r2SCAN on HSE06 geometries predicts that the tungsten-vacancy pair (W$_{Hf}$–V$_{Hf}$) in baddeleyite-type HfO$_2$ (charge -3, spin 1/2, about C1 symmetry, nucleus: W with 7 O at 1.81 to 2.31 Å, part of the defect and with the most spin) (remark: transition-metal guests' couplings missed their lab check; the orbital term is left out, and may be large; the isotropic part lacks core polarization; in a test radical the isotropic part was over 25% off the all-electron value) has an axial hyperfine parameter b for ¹⁸³W (with A∥ = a + 2b) of -29.0 MHz.

PBEsol on HSE06 geometries gives the lanthanum-tungsten pair (La$_{Hf}$–W$_{Hf}$) in ordered Hf$_{0.5}$Zr$_{0.5}$O$_2$ (Pc) (polar orthorhombic phase, Hf and Zr in alternate (001) planes, charge -1, spin 1, about C1 symmetry, nucleus: W with 7 O at 2.02 to 2.19 Å, part of the defect and with the most spin) (remark: transition-metal guests' couplings missed their lab check; the orbital term is left out, and may be large; the isotropic part lacks core polarization) an axial hyperfine parameter b for ¹⁸³W (with A∥ = a + 2b) of 7.90 MHz.